First-principles data

Hf5C4O (R-3m) / HSE06 hybrid DFT / formation energy from the elements: -1.4 eV atom⁻¹
WMoNi2 (P4/mmm) / r2SCAN meta-GGA / theoretical band gap: 0.0 eV
V2MnIr9 (P4/mmm) / r2SCAN meta-GGA (remark: not the ground state) / elastic stiffness c13: 221.5 GPa / elastic stiffness c33: 520.2 GPa / elastic stiffness c44: 248.8 GPa / largest local magnetic moment (spin contribution): 3.664 μ_B / Hill-averaged Poisson ratio: 0.236 / longitudinal sound speed in the polycrystalline material: 5.641 km/s
YLuTa2N4O2 (Fmm2) / HSE06 hybrid DFT / theoretical minimum direct band gap: 1.936 eV / reciprocal of the direction-averaged inverse hole effective mass: 0.357 mₑ / median photon energy hν for optical transitions: 5.735 eV
hexagonal ZnTe (P63mc), -2% [11-20] uniaxial strain / PET-OMAD-S+D3(BJ) (machine-learned potential) / strain energy: 2.339 meV atom⁻¹ / σ (uniaxial, tension positive): -1.399 GPa
Al2Ti2O7 (Fd-3m) / HSE12s / theoretical band gap: 2.3 eV
Ni6InGaN (P4/nmm) / PET-OMat-S (machine-learned potential) / transverse acoustic velocity v_T in polycrystalline form: 2.463 km/s / θ_D from elastic constants: 365.2 K
Ni2ZnSi2 (C2/m) / DFT-LDA / formation energy from the elements: -0.3 eV atom⁻¹
SrHg2Ga2 (P4/nmm) / MACE-MPA-0 (machine-learned potential) / frequency of the lowest Γ-point optical mode (negative values denote imaginary frequencies): 14.15 cm⁻¹
RhGe4 (P3121) / r2SCAN meta-GGA (remark: doubtful: the average over energy may be far from the value at the Fermi level itself, and can even change the other way) / DOS within ~0.4 eV of E_F: 0.233 states/eV per atom
FeB-type TiSi, [001], [010] shear strain component = +4.5% / HSE12s / DOS within ~0.2 eV of E_F: 0.214 states/eV per atom
Pt2CuAl (P2/m), -1% [001] uniaxial strain / r2SCAN meta-GGA / largest Pt–ligand distance in the first coordination shell: 2.886 Å / mean strain normal to the load axis: 0.431 %